Crystal, Space group, Case, Theory, Density of states N(E) averaged over approximately EF ± 0.4 eV [states/eV per atom], Near-EF spin polarization [%], Total spin moment ms of the cell [Bohr magnetons], Largest atomic spin magnetic moment [Bohr magnetons]
Ca6MoO8, "I4/mmm, No. 139", "substitutional copper impurity at the calcium site, 1 out of 12", WC, 0.268, 88.18, 3, 1.325